Computed values

hexagonal WSi2 (P6_222), +1.6% (0001) biaxial strain by GGA-PBE → E_strain 8.128 meV per atom, avg. in-plane stress (+ = tension) 5.844 GPa
BaSnHf2O6 (Pmm2), -0.8% biaxial strain in the (001) plane by r²SCAN → E_strain 1.813 meV per atom, avg. in-plane stress (+ = tension) -2.353 GPa
Pb3Se2Te (P-3m1), biaxially strained by +1.5% in the (0001) plane, cell otherwise fixed by PW91 → E_strain 4.339 meV per atom, avg. in-plane stress (+ = tension) 1.439 GPa
SnGe4STe4 (R3m), +0.5% uniaxial strain parallel to [11-20] by rev-vdW-DF2 → E_strain 0.119 meV per atom, uniaxial normal stress (compression negative) 0.322 GPa
ZrSi3O8 (Fmm2), +1.5% (100) biaxial strain by r²SCAN → E_strain 3.680 meV per atom, avg. in-plane stress (+ = tension) 2.094 GPa
WGe2SiO8 (Immm), -1.2% (001) biaxial strain by PET-MAD-S 1.6 (machine-learned potential) → E_strain 5.841 meV per atom, avg. in-plane stress (+ = tension) -8.544 GPa
Ruddlesden-Popper Sr2SnO4 (I4/mmm), +2.4% biaxial strain in the (100) plane by GGA-PBEsol (remark: doubtful) → E_strain 13.32 meV per atom
Bi2S3, sheet, +3% uniaxial strain along a shortest lattice vector by DFT-LDA → E_strain 5.455 meV per atom, σ2D (uniaxial, tensile positive) 2.109 N/m
Cu3PS4 (Pm), biaxially strained by +1.6% in the (001) plane, cell otherwise fixed by PET-OMAD-S (machine-learned potential) → E_strain 5.507 meV per atom, avg. in-plane stress (+ = tension) 3.052 GPa
Sn2GeSeTe2 (P3m1), [1-100]–[0001] shear strain: +1.5% by GGA-PBE → E_strain 0.460 meV per atom, shear component of the stress tensor 0.337 GPa
stannite-type Cu2ZnSnSe4, biaxially strained by +2.4% in the (001) plane, cell otherwise fixed by GGA-PBE → E_strain 9.574 meV per atom, avg. in-plane stress (+ = tension) 2.602 GPa
PtAl2 (I4/mmm), -2% (001) biaxial strain by PET-OMat-S (machine-learned potential) → E_strain 10.18 meV per atom, avg. in-plane stress (+ = tension) -5.416 GPa